Computed values

Within r²SCAN+rVV10, the reaction [C2H5S]* + Hf(NMe2)4 → NMe2* + [C2H5S]Hf(NMe2)3 (Hf(NMe2)4 = tetrakis(dimethylamido)hafnium) at a full inhibitor layer of diethyl disulfide (bound by Et2S2 → 2 C2H5S*; 2.5 per nm²), less one molecule per cell, on bare Ru(0001) (1.57 nm² cell) (remark: not checked against measurements) is found to have an energy change of reaction from isolated reactants to adsorbed products of -0.42 eV. Dicarbonyl(cyclopentadienyl)(ethyl)ruthenium adsorbed on a full inhibitor layer of bis(dimethylamino)dimethylsilane (bound by SiMe2(NMe2)2 → SiC4H12N* + C2H6N*; 1.1 per nm²) on bare TiN(100) (1.78 nm² cell, gas at 10 Pa) was studied in transition-state theory on optB88-vdW//r²SCAN+rVV10 (remark: not checked against measurements; its electronic state is in doubt; with estimated vibrations), where its log10 of the equilibrium site occupancy (fraction of sites) by the intact molecule at 250 °C, neglecting reactions equals -5.4.